Simulation summary

At the r²SCAN on HSE06 geometries level, Au on Si's site in diamond cubic Si (Fd-3m) (charge 0, spin 1/2, about C1 symmetry, nucleus: Au with 4 Si at 2.38 to 2.44 Å, part of the defect, 2.44 Å from the atom with the most spin) (remark: transition-metal guests' couplings missed their lab check; not the lowest state that a search found; the ground state is unsure; the orbital term is left out, and may be large) shows an A_iso(¹⁹⁷Au) of -44.5 MHz and a gold-197 anisotropic hf parameter b (A∥ = a + 2b) of -17.7 MHz.